Crystal; Space group; System; Theory; Remark; Result
molybdenum (Mo); Im-3m, #229; (9 9 -2) surface, unreconstructed, vicinal to (110); LDA on rescaled PBEsol geometries; not checked against measurements; work function 4.65 eV
bare bixbyite Y2O3(111); -; reaction Y* + 3 Hacac(g) → Y vacancy holding 3 H + Y(acac)3(g) at a top Y atom (originally bonded to 5 O), 1.94 nm² cell; HSE06-D3(BJ)//r2SCAN+rVV10; r2SCAN+rVV10 missed its lab check on which materials etch; overall reaction energy per atom removed -1.53 eV
e + B(SH)2 → SH + B(SH)+ + 2e (dissociative ionization, gas phase); -; -; ωB97M-V//ωB97X-D3(BJ); not checked against measurements; thermochemical threshold energy at 0 K 12.50 eV
Sb_i in amorphous Ta36Si14N50; -; relaxed from the largest voids, mean over sites; RPBE on r2SCAN geometries; "not checked against measurements; a learned potential made the glass; the glass settled further at some sites"; solution energy (against bulk Sb) 2.28 eV
added carbon atom in amorphous Ta36Si14N50; -; in one cell, at the most stable site, with nearby atoms Si 1.94, Si 1.95, Ta 2.12, Ta 2.15, Ta 2.47 Å away; DFT-r2SCAN; a learned potential made the glass; "Bader charge of C -2.18 e; rough partial volume of C -5.7 Å³; largest displacement of a host atom (one of Si) 0.88 Å"
reaction CH2C(O)O* + O* → CHC(O)O* + OH* on the Ru(10-11) surface; -; -; rev-vdW-DF2; this method missed its lab check; activation barrier from the separately adsorbed reactants 1.62 eV
N vacancy near the interface of a SiO2 layer on the polar faces of Al0.25Ga0.75N; -; 1.3 Å into the Al0.25Ga0.75N from interface 1, the metal face, (0001), of Al0.25Ga0.75N against SiO2, total charge +1, reaction: the N vacancy + H2 → 2 H on its cations; DFT-r2SCAN; "one path at one site in one model; only H's modes are counted; not checked against measurements"; "zero-point correction to the forward barrier (with hydrogen) -0.006 eV; zero-point correction to the forward barrier (with deuterium) -0.004 eV; zero-point correction to the reverse barrier (with hydrogen) -0.012 eV; zero-point correction to the reverse barrier (with deuterium) -0.008 eV; zero-point correction to the reaction energy (with hydrogen) 0.006 eV; zero-point correction to the reaction energy (with deuterium) 0.004 eV"
low quartz (silicon(IV) oxide); -; Al dopant on a Si site complexed with a Cu interstitial defect, charge +1, spin 1/2, about C1 symmetry, nucleus: Si with 4 O at 1.59 to 1.64 Å, 2.8 Å from the atom with the most spin; DD-PBE0 on HSE06 geometries; the isotropic part lacks core polarization; "isotropic ²⁹Si hyperfine coupling a 2.30 MHz; axial ²⁹Si hyperfine coupling b (A∥ = a + 2b) 0.48 MHz"
Si dangling bond (backed by three C) with P in place of the Si near the interface of SiO2 on the polar faces of 4H-SiC (model 3); -; 0.7 Å into the 4H-SiC from interface 1, the Si face, (0001), of 4H-SiC against SiO2; DFT-HSE06; "one site in one model; this method missed its lab check"; isotropic P-31 hyperfine coupling of the atom with the most spin (charge state +1) 925.7 MHz
gas-phase dissociative ionization e⁻ + SiH2(OtBu) → SiH(OtBu) + H⁺ + 2 e⁻; -; -; ωB97M-V//ωB97X-D3(BJ); not checked against measurements; thermochemical threshold energy at 0 K 15.64 eV
(122) twin boundary of monoclinic HfO2; -; -; DFT-HSE06; "not checked against measurements; the cut leaves faces that lie above the crystal's plain ones"; work of separation 2.05 J/m²
wolfram (W); Im-3m, #229; dissolved Ni; RPBE on r2SCAN geometries; the same calculation in r2SCAN missed its lab check on differences between solutes; equilibrium activation energy of diffusion by vacancies, from its most stable site 4.57 eV
amorphous InGaZnO4; -; "Ga atom (neighbours O at 1.85, 1.87 and 1.92 Å; H at 1.60 Å; nearest metal Ga at 2.97 Å; 1.6 Å from the defect) at interstitial H (charge -1; as H on metal; nearest metals Ga at 1.6 Å, Zn at 2.0 Å, Ga at 2.8 Å, In at 3.0 Å and Ga at 3.3 Å)"; r2SCAN ΔSCF; "not checked against measurements; a learned potential made the glass; usually not the lowest form at this charge; includes a lasting rearrangement of the glass; without the cell's charged background, about 0.2 eV higher per unit of positive charge"; core-level Ga 2p binding-energy shift (relative to its element's mean in the defect-free film) 0.02 eV
gaseous NbF4(NHMe); -; name: tetrafluoro(methylamido)niobium; ωB97X-D3(BJ); -; largest F-Nb-N angle 118 degrees
amorphous In-Ga-Zn oxide (In:Ga:Zn = 5:1:6); -; hydroxyl's H at interstitial H (charge +1); LAK on r2SCAN geometries; "such values missed their lab check, which had only other elements; a learned potential made the glass; some sites include a lasting rearrangement of the glass"; "size of the quadrupole coupling C_Q of ²H (mean over 16 sites) 0.248 MHz; size of the quadrupole coupling C_Q of ²H (lowest of 16 sites) 0.158 MHz; size of the quadrupole coupling C_Q of ²H (highest of 16 sites) 0.305 MHz; scatter (1σ) of the size of the quadrupole coupling C_Q of ²H (over 16 sites) 0.047 MHz; size of the quadrupole coupling C_Q of ²H (mean over the 8 sites where its O is bonded to 2 In and 1 Zn) 0.248 MHz; size of the quadrupole coupling C_Q of ²H (mean over the 5 sites where its O is bonded to 1 In and 2 Zn) 0.239 MHz"
isolated Ir atom on suspended single-layer h-BN containing a V_B, strained 4% biaxially in tension; -; -; HSE06+rVV10 on r2SCAN+rVV10 geometries; "not checked against measurements; leaving the opening costs more"; barrier to pass through the sheet from where it lands 1.17 eV